DFT results

When a (010) thin film of NbPTa2 (thickness: approx. 14 Å, indexing: ordered cell, substitution: Mo for outermost Nb) is calculated with r2SCAN, the density of states within about 0.2 eV of the Fermi level is 0.578 states/eV per atom. When ordered Mg0.5Hg0.5O (space group C2/c) is calculated with r2SCAN-L, the electron effective mass is 0.50 electron masses. We ran r2SCAN+D3(BJ)+SOC on SrZnSb2 (space group I4/mmm) (remark: doubtful: it includes the strain energy of another functional's geometry) and found that its formation energy is -0.69 eV per atom. We ran r2SCAN on Ge incorporated on the Al sublattice (Ge_Al) in Al2Ni3Sr (space group P6/mmm) (substitution level 1/12) and found that its density of states within about 0.4 eV of the Fermi level is 0.438 states/eV per atom. When ordered Mg1.5Zn4.5Al (001) (space group Immm) (thickness t = 11.7 Å) is calculated with HSE06, the computed band gap is 0.00 eV. We ran MACE-MPA-0 (machine-learned potential) on Au3CuO8Rb4 (space group Cm) and found that its shear modulus (Hill average) is 13.65 GPa, its Young's modulus (Hill average) is 35.86 GPa, its highest zone-centre vibration of the computed cell is 590.7 cm⁻¹, its energy of mixing from RbCuO2 and RbAuO2 in the Cmcm structure is 2.073 meV/atom, its Poisson's ratio (Hill average) is 0.313 and its longitudinal speed of sound in a polycrystal is 3.110 km/s. We ran HSE06+D3(BJ) on a 2D form of BiSe4Te (space group P-1) (1L) and found that its computed band gap is 0.00 eV. When Ti2Si (space group P-62m) is calculated with revTPSS (remark: doubtful: it includes the strain energy of another functional's geometry), the formation energy is -0.77 eV per atom. We ran r2SCAN+D3(BJ)-ATM on a neutral Zn vacancy (next to 2 S and 2 Se) in Cd2ZnSSe2 (space group Pm) (48-atom cell, from the pure elements) (remark: doubtful: it includes the strain energy of another functional's geometry) and found that its formation energy is 3.85 eV. We ran PBEsol on BGa2P3 (space group Cm) and found that its longitudinal speed of sound in a polycrystal is 7.028 km/s, its transverse speed of sound in a polycrystal is 4.200 km/s and its elastic Debye temperature is 539.0 K. We ran PET-OMAD-S (machine-learned potential) on BiPd8Pt2 (space group C2/m) and found that its lowest optical phonon at the zone centre (negative if imaginary) is 80.88 cm⁻¹. We ran HSE06 on Cu2GaTi3 (110) (space group P4/mmm) (thickness t = 7.9 Å) and found that its work function is 3.96 eV.